DFT results

Compound	Space group	System	Method	Remark	Surface energy [J/m2]
Be15Al4O21	#157	(11-20) surface plane	DFT-r2SCAN	may be polar	1.81
NaCdBi	Pnma	(201) surface	DFT-r2SCAN	-	0.33
Ag3Cl2F	#139	(110) surface plane	DFT-r2SCAN	-	0.17
Ir4Ge3	#220	(211) surface plane	DFT-r2SCAN	perhaps lowered by a distortion	0.13
CuMn2WN4	#82	(213) surface plane	DFT-r2SCAN	-	1.61
Sc3RhO6	R-3	(11-20) surface	r2SCAN+rVV10	may be polar	1.96
BeCN2	#9	(110) surface plane	DFT-r2SCAN	may be polar	1.32
C15 CaNi2	#227	(100) surface plane	DFT-r2SCAN	-	1.26
Ta2CoB2	Immm	(031) surface	DFT-r2SCAN	-	3.49
Zr2(CN2)N2	#14	(100) surface plane	DFT-r2SCAN	-	0.96
AgInSe2	#166	(21-34) surface plane	r2SCAN+rVV10	-	0.52
CdGa6GeAs8	#44	(100) surface plane	DFT-r2SCAN	-	0.64
Mn2CuGa	P4/mmm	(001) surface	DFT-r2SCAN	-	1.66
LiSbO3	#52	(011) surface plane	DFT-r2SCAN	-	1.13
Hg3BeSe4	#121	(001) surface plane	r2SCAN+rVV10	-	0.34
Y2Fe3Ru	#166	(01-15) surface plane	DFT-r2SCAN	-	1.64